Calculated properties

DFT (r2SCAN) gives In2MgCa2 (space group #12) (remark: metallic, and in good metals electrons carry most of the heat) a ratio of bulk modulus to shear modulus of 1.98, a longitudinal wave speed c_L of 3.97 km/s, a shear sound velocity of 2.18 km/s, a Debye sound velocity v_D of 2.43 km/s, a Θ_D of 235 K and a minimum lattice thermal conductivity of 0.49 W/(m·K). DFT (r2SCAN) gives LaPt2Al4 (space group Pnma) (remark: metallic, and in good metals electrons carry most of the heat) a ratio of bulk modulus to shear modulus of 2.27, a longitudinal wave speed c_L of 4.77 km/s, a shear sound velocity of 2.51 km/s, a Debye sound velocity v_D of 2.81 km/s, a Θ_D of 315 K and a minimum lattice thermal conductivity of 0.77 W/(m·K). DFT (r2SCAN) gives Mg2NiP (space group Amm2) (remark: metallic, and in good metals electrons carry most of the heat) a ratio of bulk modulus to shear modulus of 2.13, a longitudinal wave speed c_L of 6.08 km/s, a shear sound velocity of 3.27 km/s, a Debye sound velocity v_D of 3.65 km/s, a Θ_D of 430 K and a minimum lattice thermal conductivity of 1.1 W/(m·K). DFT (r2SCAN) predicts that Ru2NdB2 (space group #70) (remark: metallic, and in good metals electrons carry most of the heat) has a ratio of bulk modulus to shear modulus of 3.07, a longitudinal wave speed c_L of 5.66 km/s, a shear sound velocity of 2.70 km/s, a Debye sound velocity v_D of 3.04 km/s, a Θ_D of 368 K and a minimum lattice thermal conductivity of 1.0 W/(m·K). DFT (r2SCAN) predicts that Y2Cu4AgGa3 (space group P-4m2) (remark: metallic, and in good metals electrons carry most of the heat) has a ratio of bulk modulus to shear modulus of 3.69, a longitudinal wave speed c_L of 4.37 km/s, a shear sound velocity of 1.95 km/s, a Debye sound velocity v_D of 2.20 km/s, a Θ_D of 254 K and a minimum lattice thermal conductivity of 0.69 W/(m·K). r2SCAN+rVV10 gives C11H17NO2 (space group P21) a ratio of bulk modulus to shear modulus of 1.85, a longitudinal wave speed c_L of 4.62 km/s, a shear sound velocity of 2.59 km/s, a Debye sound velocity v_D of 2.89 km/s, a Θ_D of 428 K and a minimum lattice thermal conductivity of 1.4 W/(m·K). r2SCAN+rVV10 gives C18H10FeN6Ni (space group #58) a ratio of bulk modulus to shear modulus of 2.16, a longitudinal wave speed c_L of 4.96 km/s, a shear sound velocity of 2.66 km/s, a Debye sound velocity v_D of 2.97 km/s, a Θ_D of 396 K and a minimum lattice thermal conductivity of 1.2 W/(m·K). r2SCAN+U gives RuSnCrO6 (space group #102) a ratio of bulk modulus to shear modulus of 2.29, a longitudinal wave speed c_L of 7.47 km/s, a shear sound velocity of 3.93 km/s, a Debye sound velocity v_D of 4.39 km/s, a Θ_D of 590 K and a minimum lattice thermal conductivity of 1.7 W/(m·K). r2SCAN+rVV10 predicts that Bi3Ca4Ba2F2 (space group #139) (remark: metallic, and in good metals electrons carry most of the heat) has a ratio of bulk modulus to shear modulus of 1.52, a longitudinal wave speed c_L of 3.64 km/s, a shear sound velocity of 2.16 km/s, a Debye sound velocity v_D of 2.39 km/s, a Θ_D of 230 K and a minimum lattice thermal conductivity of 0.46 W/(m·K). DFT (r2SCAN) predicts that FeCo5 (space group C2/m) (remark: metallic, and in good metals electrons carry most of the heat) has a ratio of bulk modulus to shear modulus of 2.57, a longitudinal wave speed c_L of 5.93 km/s, a shear sound velocity of 3.00 km/s, a Debye sound velocity v_D of 3.37 km/s, a Θ_D of 451 K and a minimum lattice thermal conductivity of 1.3 W/(m·K). DFT (r2SCAN) predicts that Mo2Ba2N5 (space group #12) (remark: metallic, and in good metals electrons carry most of the heat) has a ratio of bulk modulus to shear modulus of 1.93, a longitudinal wave speed c_L of 5.21 km/s, a shear sound velocity of 2.89 km/s, a Debye sound velocity v_D of 3.22 km/s, a Θ_D of 374 K and a minimum lattice thermal conductivity of 0.93 W/(m·K). DFT (r2SCAN) predicts that Ge7Si9 (space group P1) has a ratio of bulk modulus to shear modulus of 1.35, a longitudinal wave speed c_L of 6.77 km/s, a shear sound velocity of 4.14 km/s, a Debye sound velocity v_D of 4.57 km/s, a Θ_D of 491 K and a minimum lattice thermal conductivity of 1.1 W/(m·K). DFT (r2SCAN) predicts that CuErSi (space group #194) (remark: metallic, and in good metals electrons carry most of the heat) has a ratio of bulk modulus to shear modulus of 1.62, a longitudinal wave speed c_L of 4.90 km/s, a shear sound velocity of 2.85 km/s, a Debye sound velocity v_D of 3.16 km/s, a Θ_D of 359 K and a minimum lattice thermal conductivity of 0.86 W/(m·K). DFT (r2SCAN) gives Al17O21N3 (space group #1) a ratio of bulk modulus to shear modulus of 1.67, a longitudinal wave speed c_L of 10.4 km/s, a shear sound velocity of 5.99 km/s, a Debye sound velocity v_D of 6.65 km/s, a Θ_D of 947 K and a minimum lattice thermal conductivity of 2.8 W/(m·K). DFT (r2SCAN) gives NiIrPt (space group P4mm) (remark: metallic, and in good metals electrons carry most of the heat) a ratio of bulk modulus to shear modulus of 2.01, a longitudinal wave speed c_L of 4.92 km/s, a shear sound velocity of 2.69 km/s, a Debye sound velocity v_D of 3.00 km/s, a Θ_D of 376 K and a minimum lattice thermal conductivity of 1.0 W/(m·K). DFT (r2SCAN) predicts that BaF4 (space group P21/m) has a ratio of bulk modulus to shear modulus of 2.84, a longitudinal wave speed c_L of 4.35 km/s, a shear sound velocity of 2.13 km/s, a Debye sound velocity v_D of 2.39 km/s, a Θ_D of 295 K and a minimum lattice thermal conductivity of 0.82 W/(m·K). r2SCAN+U predicts that V2MgO4 (space group #1) has a ratio of bulk modulus to shear modulus of 2.54, a longitudinal wave speed c_L of 8.00 km/s, a shear sound velocity of 4.06 km/s, a Debye sound velocity v_D of 4.55 km/s, a Θ_D of 615 K and a minimum lattice thermal conductivity of 1.8 W/(m·K). DFT (r2SCAN) predicts that Au5Cu (space group #65) (remark: metallic, and in good metals electrons carry most of the heat) has a ratio of bulk modulus to shear modulus of 7.62, a longitudinal wave speed c_L of 3.22 km/s, a shear sound velocity of 1.08 km/s, a Debye sound velocity v_D of 1.22 km/s, a Θ_D of 143 K and a minimum lattice thermal conductivity of 0.46 W/(m·K). DFT (r2SCAN) predicts that Ga2PdSr (space group #63) (remark: metallic, and in good metals electrons carry most of the heat) has a ratio of bulk modulus to shear modulus of 2.35, a longitudinal wave speed c_L of 3.76 km/s, a shear sound velocity of 1.96 km/s, a Debye sound velocity v_D of 2.19 km/s, a Θ_D of 234 K and a minimum lattice thermal conductivity of 0.55 W/(m·K). DFT (r2SCAN) predicts that Zn3Co2Y (space group #74) (remark: metallic, and in good metals electrons carry most of the heat) has a ratio of bulk modulus to shear modulus of 2.04, a longitudinal wave speed c_L of 4.97 km/s, a shear sound velocity of 2.70 km/s, a Debye sound velocity v_D of 3.02 km/s, a Θ_D of 361 K and a minimum lattice thermal conductivity of 0.93 W/(m·K). DFT (r2SCAN) predicts that InGa2N3 (space group Cc) has a ratio of bulk modulus to shear modulus of 1.98, a longitudinal wave speed c_L of 6.71 km/s, a shear sound velocity of 3.69 km/s, a Debye sound velocity v_D of 4.11 km/s, a Θ_D of 525 K and a minimum lattice thermal conductivity of 1.4 W/(m·K). DFT (r2SCAN) gives Al2Cu3PdTi2 (space group #115) (remark: metallic, and in good metals electrons carry most of the heat) a ratio of bulk modulus to shear modulus of 2.67, a longitudinal wave speed c_L of 5.89 km/s, a shear sound velocity of 2.94 km/s, a Debye sound velocity v_D of 3.30 km/s, a Θ_D of 410 K and a minimum lattice thermal conductivity of 1.1 W/(m·K). r2SCAN+rVV10 gives chromous hydrazine sulfate (Cr(N2H5)2(SO4)2) (space group #2) a ratio of bulk modulus to shear modulus of 2.36, a longitudinal wave speed c_L of 5.43 km/s, a shear sound velocity of 2.82 km/s, a Debye sound velocity v_D of 3.16 km/s, a Θ_D of 461 K and a minimum lattice thermal conductivity of 1.5 W/(m·K). DFT (r2SCAN) predicts that Ni3MgP2 (space group #12) (remark: metallic, and in good metals electrons carry most of the heat) has a ratio of bulk modulus to shear modulus of 2.46, a longitudinal wave speed c_L of 6.49 km/s, a shear sound velocity of 3.33 km/s, a Debye sound velocity v_D of 3.73 km/s, a Θ_D of 480 K and a minimum lattice thermal conductivity of 1.4 W/(m·K).